Simulation summary

Crystal  Space group  Case  Functional  Result  experiment
alpha-LiBO2  -  -  DFT-PBEsol  wavenumber of the lowest-lying optical phonon at the Brillouin zone centre (negative if imaginary) 100.8 cm-1; mean high-frequency relative permittivity 2.654; static refractive index n(0) averaged over directions 1.629  -
rhombohedral ScBiTi2O6  R3, rhombohedral  -  SevenNet-l3i5 (machine-learned potential)  wavenumber of the lowest-lying optical phonon at the Brillouin zone centre (negative if imaginary) 72.40 cm-1  -
cassiterite (SnO2)  -  under uniaxial strain of -3% in the [001] direction  rigid-ion Morse (force field)  wavenumber of the lowest-lying optical phonon at the Brillouin zone centre (negative if imaginary) 169.2 cm-1  -
HfSnO4  Cmmm  +1% biaxial strain in the (001) plane  DFT (LDA)  wavenumber of the lowest-lying optical phonon at the Brillouin zone centre (negative if imaginary) 119.1 cm-1; mean high-frequency relative permittivity 4.585  -
R8 Si  R-3  -1% uniaxial strain along [0001]  SCC-DFTB (tight binding)  wavenumber of the lowest-lying optical phonon at the Brillouin zone centre (negative if imaginary) 134.2 cm-1  -
tetragonal InGa2P3  I-4m2, tetragonal  -  r2SCAN+D3(BJ)  wavenumber of the lowest-lying optical phonon at the Brillouin zone centre (negative if imaginary) 76.50 cm-1; mean high-frequency relative permittivity 9.471; static refractive index n(0) averaged over directions 3.078  -
orthorhombic BaSrTi2O6  Amm2, orthorhombic  biaxial ε∥ = +1.2%, (001) plane  DFT-PBEsol  wavenumber of the lowest-lying optical phonon at the Brillouin zone centre (negative if imaginary) -148.0 cm-1  -
rhombohedral Al4C3  R-3m, rhombohedral  biaxial ε∥ = +3%, (0001) plane  DFT-PBEsol  wavenumber of the lowest-lying optical phonon at the Brillouin zone centre (negative if imaginary) 169.7 cm-1; mean high-frequency relative permittivity 8.388; static refractive index n(0) averaged over directions 2.896  unstrained Al4C3 (R-3m): refractive index 2.7 (at 589 nm, single value)